* clean c-TaN(100) with a distorted structure, surface Ta atom (bonded to 5 N, and to I of the adsorbate; 0.6 Å below the adsorbate-free surface's top heavy atom; one of 2 alike) beside reacted SiH2I2 (split into H2ISi (on Ta) and I (on Ta)), surface concentration Γ = 0.65 nm⁻²: PBEsol ΔSCF on r2SCAN+rVV10 geometries (remark: its lab check passed, but had no case like this; the thin slab distorts; the surface is metastable, as it has a lower form; the slab is probably too thin, so it may be 0.4 eV off; its calibration, in a metal, may not carry over; other products may be lower) Fermi-referenced Ta 4f7/2 XPS binding energy calibrated to a single measured peak 23.72 eV
* α-cristobalite SiO2(101) surface with 4.9 single silanol groups per nm², Ta atom (in Cl3H3HfO4Ta; bonded to 4 O, and to O of the surface) of the adsorbed product of the step Ta-O-H* + HfCl4 → Ta-O-HfCl3* + HCl (earlier: TaCl5 binds at O-H and loses Cl as HCl, then H2O replaces the grafted group's Cl with OH, releasing HCl (four times)), surface concentration Γ = 0.61 nm⁻²: HSE06 ΔSCF on r2SCAN+rVV10 geometries (remark: its lab check passed, but had no case like this; its calibration, in a metal, may not carry over; the product may have lower forms; less sure for a transition metal in a compound) Ta 4f7/2 binding energy (referenced to the vacuum level of the adsorbate-free surface, calibrated to one measured line) 32.72 eV